Calculations on C28H32ZnO9 (space group C2) with HSE06+D3 yield a Zn-site bond length averaged over the 12 nearest neighbours of 2.418 angstrom.